First-principles data

With PET-MAD (a learned potential), we obtain for the Si⁰–Si³⁺–S diffusion pathway of phosphorus, with sulfur in place of oxygen, for entry 43 (2.37 Å Si–Si bond, 145° Si–O–Si angle) in model A of the Si(110)–SiO2 interface under an applied strain of +5.0% an energy after the jump minus energy before of 1.29 eV and an energy barrier for the hop of 1.46 eV.